Task: estimate the r²SCAN with a full core hole result for an O atom (neighbours Zn at 1.99 Å (which has 4 O), In at 2.01 Å (5 O), In at 2.18 Å (6 O); 3.32 Å from the defect) at an O vacancy (charge 0; the missing O was bonded to 1 In and 3 Zn; nearest metals Zn at 1.6 Å, In at 1.7 Å, Zn at 1.8 Å, Zn at 2.8 Å and Zn at 3.3 Å) in amorphous InGaZnO4 (1 eV broadening, energy scale calibrated to ZnO's measured peak) (remark: not checked against measurements; a learned potential made the glass; includes a lasting rearrangement of the glass).
Answer: peak cross-section of the O K-edge absorption (1st of 4 peaks) 1.09 Mb, peak cross-section of the O K-edge absorption (2nd of 4 peaks) 0.64 Mb, peak cross-section of the O K-edge absorption (3rd of 4 peaks) 0.65 Mb and peak cross-section of the O K-edge absorption (4th of 4 peaks) 0.55 Mb